First-principles data

A Zn atom (bonded to 4 O at 1.88 to 2.07 Å) in amorphous InGaZnO4 generated with a cooling rate of 270 K/ps (defect-free, quenched sample 4) was studied in r2SCAN with semicore states (remark: such values missed their lab check; a learned potential made the glass), where its ⁶⁷Zn quadrupolar coupling constant C_Q equals -26.4 MHz.